| Compound | Case | Method | Remark | Energy relative to the preferred form with site symmetry m [eV] | ⟨dNN⟩ around Mo [Å] | Minimum nearest-neighbor bond length d_min of Mo [Å] | Largest first-shell Mo–neighbor separation [Å] | off-centre displacement of molybdenum [Å] | net magnetisation per impurity atom [μB] |
|---|---|---|---|---|---|---|---|---|---|
| MgZnO2 (Pmc21) with Mo on 12.5% of the Zn sites (2.6×10²¹ cm⁻³) | ordered alloy, periodic array of neutral dopants, at the undoped r2SCAN lattice, third-lowest competing form, site symmetry m | r2SCAN meta-GGA | not checked against measurements | 0.14 | 2.127 | 2.019 | 2.214 | 0.30 | 3.9 |